DFT-PBEsol gives MnCdTe₂ [Cm] (-1% biaxial strain in the (001) plane) (remark: doubtful) a directionally averaged hole effective mass (harmonic mean) of 0.336 m₀. DFT (r2SCAN) gives Ni2SiSe4 [Fd-3m] a computed band-gap energy of 0.00 eV. DFT (r2SCAN) predicts that VZrMg₂N₄ [P2/m] has a mass per unit volume of 4.976 g/cm³, an average nearest-neighbour interatomic distance of 2.128 Å, a cell length a of 5.304 Å, a lattice constant b of 3.069 Å, a c-axis length of 5.354 Å and an interaxial angle β in the conventional cell of 109.1 °. r2SCAN+D3(BJ) gives PtSn₂HfSe₈ [P2/m] a volume per atom of 25.3 Å3/atom. PET-MAD-S 1.6 (machine-learned potential) predicts that B₄NP₂As [P3m1] (remark: without LO-TO splitting) has a highest optical phonon frequency at Γ of 978 cm^-1. B3LYP predicts that GaZnCuSe₃ [Cc] (remark: doubtful: it includes the strain energy of another functional's geometry) has an energy difference ΔE with respect to the Cm arrangement having 71% dissimilar-atom pairs of -1.669 meV per atom. PET-OMAD-S+D3(BJ) (machine-learned potential) gives CSe2 [P42/mnm] an elastic stiffness constant C44 of 3.70 GPa and a Poisson's ratio νH in the Hill approximation of 0.220. DFT-PBEsol gives V₂NbTaO₆ [R3] a mean density of states in a window of roughly ±0.2 eV centred on EF of 0.438 states/eV per atom, a spin polarisation in the vicinity of the Fermi level of -11.95 % and a maximum spin magnetic moment on a single atom of 1.693 μB.